Calculated properties

- Pm-3m VRh3(100) on Fm-3m CaO(100): r²SCAN+rVV10 (remark: this method failed a lab check: work of separation) work of separation 1.32 J/m²
- tetragonal RuO2(110)/cubic SrMg(110): r²SCAN+rVV10 work of separation 4.01 J/m², shortest distance across 1.92 Å, contact potential 2.86 eV
- tetragonal WO3(001)/tetragonal BiOF(001): r²SCAN+rVV10 work of separation 0.277 J/m², shortest distance across 2.67 Å, interface dipole -0.0942 eV
- tetragonal Hf2Si(101)/cubic ZnS(110): r²SCAN+rVV10 (remark: this method failed a lab check: work of separation) work of separation 2.05 J/m²
- hexagonal ZnO(11-20)/cubic SrMnO3(100): r²SCAN+rVV10 work of separation 2.88 J/m², shortest distance across 1.87 Å, interface dipole -0.707 eV
- cubic KF(100)/tetragonal AgAlS2(101): r²SCAN+rVV10 work of separation 0.414 J/m², shortest distance across 1.71 Å, interface dipole -1.36 eV
- cubic KF(100)/cubic Si(100): r²SCAN+rVV10 work of separation 0.520 J/m², shortest distance across 2.11 Å, interface dipole -4.28 eV
- tetragonal MgF2(101)/cubic NaF(100), coincidence cell 2: r²SCAN+rVV10 work of separation 0.364 J/m², shortest distance across 2.03 Å, interface dipole 1.91 eV
- cubic HfRu(100)/tetragonal SnO2(110), coincidence cell 4: r²SCAN+rVV10 (remark: this method failed a lab check: work of separation) work of separation 4.44 J/m²
- R-3 CaSnF6(01-12) on Pbca HfO2(011): r²SCAN+rVV10 work of separation 1.02 J/m², shortest distance across 2.13 Å, interface dipole 0.885 eV
- cubic CdS(100)/orthorhombic PtGeSe(010): r²SCAN+rVV10 work of separation 0.686 J/m², shortest distance across 2.83 Å, interface dipole -0.507 eV
- hexagonal WN(10-10)/cubic Rb2Te(111), coincidence cell 3: r²SCAN+rVV10 (remark: this method failed a lab check: work of separation) work of separation 0.340 J/m²